Q: What does r²SCAN give for CaAg4Al6 (P-6m2)?
A: The DOS within ~0.4 eV of E_F is 0.281 states/eV per atom.

Q: What does LDA give for Pb incorporated on the Hf sublattice (Pb_Hf) in HfGeO4 (C2/c) (1/4 substitution) (remark: doubtful: it includes the strain energy of another functional's geometry)?
A: The substitution energy E_sub is 9.29 eV.

Task: estimate the PBEsol result for a slab model of the (010) surface of La2C2O (thickness: approx. 9 Å, indexing: ordered cell, substitution: B for outermost C).
Answer: DOS within ~0.2 eV of E_F 0.321 states/eV per atom

Task: estimate the r²SCAN result for MgIrRhAl (F-43m) (remark: doubtful).
Answer: DOS within ~0.4 eV of E_F 0.315 states/eV per atom

Task: estimate the PBEsol result for a neutral N monovacancy (V_N) (next to 3 Al and 1 Sc) in ordered Sc0.25Ga0.125Al0.625N (Cm) (32-atom cell, chemical potentials of the pure elements).
Answer: defect formation energy 4.85 eV

Task: estimate the r²SCAN result for a neutral Zn monovacancy (V_Zn) (next to 4 Se) in ordered Mg0.25Zn0.75S0.25Se0.75 (P3m1) (32-atom cell, chemical potentials of the pure elements) (remark: doubtful).
Answer: defect formation energy 3.88 eV

Q: What does r2SCAN+D3(BJ) give for a neutral S self-interstitial (S_i) in HfSnS4 (C2/m) (supercell size: 36 atoms)?
A: The largest displacement magnitude among host-lattice atoms is 1.067 Å.

Q: What does PBEsol give for a (001) film of Li2CuSn2 (about 10 Å thick, with Ag for the outermost Li)?
A: The average nearest-neighbor distance ⟨d_NN⟩ is 2.624 Å, the height difference Δz between the highest and lowest atoms is 7.810 Å and the nearest-neighbour separation between a substitutional atom and the host film is 2.653 Å.

Task: estimate the PBEsol result for a (10-10) film of Mn3Sn (about 9 Å thick, with Pb for the outermost Sn) (remark: doubtful).
Answer: DOS within ~0.2 eV of E_F 0.964 states/eV per atom, spin polarisation in the vicinity of the Fermi level -6.92 % and largest atomic spin magnetic moment 2.445 Bohr magnetons

Q: What does r²SCAN give for TaVPd2 (P4mm)?
A: The total magnetic moment per atom is 0.16 μB/atom.

Task: estimate the LDA result for Pb incorporated on the Cu sublattice (Pb_Cu) in 2H-CuAlO2 (1/8 substitution).
Answer: calculated widest gap in the density of states around E_F 0.567 eV and calculated ε(lowest unoccupied) − ε(highest occupied) 0.000 eV

Task: estimate the N12 result for a neutral Se monovacancy (V_Se) (site 3 of 5) in ordered CdSe0.625Te0.375 (P3m1) (supercell size: 48 atoms).
Answer: calculated widest gap in the density of states around E_F 0.320 eV and calculated ε(lowest unoccupied) − ε(highest occupied) 0.320 eV

Task: estimate the PET-OMat-S (machine-learned potential) result for the (101) surface plane of ZrNb4Mn5 (P4/mmm) (thickness t = 9.0 Å).
Answer: E_surf 2.54 J m-2

Q: What does r²SCAN give for Ni incorporated on the Co sublattice (Ni_Co) (4-fold site) in FeCo6P4 (P-6m2) (1/18 substitution) (remark: not the ground state)?
A: The cell parameter a is 6.492 Å, the unit-cell parameter c is 3.273 Å, the average distance from the impurity site to the 4 nearest atoms is 2.219 Å and the change in cell volume per atom is 0.001 %.

Task: estimate the PET-OMAD-S (machine-learned potential) result for the (001) surface plane of LaAlGe2 (Cmcm) (thickness t = 7.1 Å).
Answer: E_surf 0.42 J m-2

Task: estimate the HSE06 result for a neutral S monovacancy (V_S) (site 3 of 7) in ordered Cd0.875Hg0.125S0.875Se0.125 (R3m) (supercell size: 48 atoms).
Answer: calculated widest gap in the density of states around E_F 1.322 eV and calculated ε(lowest unoccupied) − ε(highest occupied) 1.322 eV

Task: estimate the PBEsol result for TiPd2 (I4/mmm).
Answer: DOS within ~0.4 eV of E_F 0.645 states/eV per atom

Task: estimate the PBEsol result for Ca incorporated on the Mg sublattice (Ca_Mg) in Sr3Mg2Cu2As4 (P-3m1) (1/8 substitution).
Answer: substitution energy E_sub -0.06 eV

Q: What does PBEsol give for the (10-10) surface plane of TaFeB (P-62m) (thickness t = 5.1 Å)?
A: The DOS within ~0.2 eV of E_F is 0.787 states/eV per atom, the spin polarisation in the vicinity of the Fermi level is -16.22 % and the largest atomic spin magnetic moment is 1.301 Bohr magnetons.

Task: estimate the PBEsol result for Ca5In2 (C2/c).
Answer: DOS within ~0.4 eV of E_F 0.679 states/eV per atom

Task: estimate the LDA result for Fe2AlGe (P4/mmm).
Answer: DOS within ~0.4 eV of E_F 0.878 states/eV per atom and largest atomic spin magnetic moment 0.000 Bohr magnetons

Q: What does PBEsol give for Mn incorporated on the Mg sublattice (Mn_Mg) (14-fold site) in Mg4Au5Cu (P4/mmm) (12.5% Mn doping)?
A: The DOS within ~0.4 eV of E_F is 0.307 states/eV per atom, the spin polarisation in the vicinity of the Fermi level is -11.38 %, the total spin moment m_s of the cell is 4.019 Bohr magnetons and the largest atomic spin magnetic moment is 3.908 Bohr magnetons.

Q: What does r²SCAN give for neutral N at an interstitial site (N_i) in Ag6Cu (R-3) (28-atom host supercell, Cu-rich regime)?
A: The defect formation energy is 2.66 eV.

Task: estimate the r2SCAN+rVV10 result for the (100) surface plane of Sc5Co (C2/m) (thickness t = 15.2 Å).
Answer: calculated bandgap energy 0.00 eV